According to r2SCAN, interstitial H in amorphous InGaZnO4 of low density (4.75 g/cm³) (168-atom sample no. 6, Fermi level at the conduction band minimum, against ½H2) (remark: a learned potential made the glass; the activation energy is too high, to judge by measurements) has a lowest formation energy plus long-range migration barrier (charge +1) of 0.30 eV.